Calculated properties

Q: What does r²SCAN give for the (101) surface of Ta5GaSn2 (space group I4/mcm)?
A: The work function φ is 4.37 eV.

Task: estimate the r²SCAN result for a (02-21)-oriented surface of rhombohedral Sc2Fe3Al (space group R-3m, No. 166).
Answer: work function φ 3.80 eV